{"compound": "Al(N(CH3)2)(hfac) adsorbed on Al/Cu-terminated θ-CuAl2(101)", "system": "hfac: hexafluoroacetylacetonate", "method": "rev-vdW-DF2", "C-N bond length of the adsorbed species [Å]": 1.49, "longest Al-O bond length in the adsorbate [Å]": 1.85, "longest O-C bond length in the adsorbate [Å]": 1.47, "r_max(C–C), adsorbate-internal bonds [Å]": 1.52, "longest C-F bond length in the adsorbate [Å]": 1.37}